When substitutional B at the Mo site 2.4 Å below the Si-terminated (10$\bar{1}$1) surface of hexagonal MoSi$_{2}$ (relaxed B position: off-site) is calculated with RPBE on rescaled rev-vdW-DF2 geometries (remark: the same calculation in rev-vdW-DF2 missed its lab check on pure metals; metastable, as the impurity lies lower away from the site; reference state: metastable, as the impurity lies lower away from the site), the seg. energy (ref. like site at depth 4.6 Å, negative favors this site) is -0.75 eV.
We ran PBEsol on r2SCAN geometries on Bi on Nb's site at the top of the slip by 1/2[1-11] on (110) in Nb [Im-3m] (remark: not checked against measurements) and found that its segregation energy at the site closest to the fault plane (negative = bound) is -0.051 eV.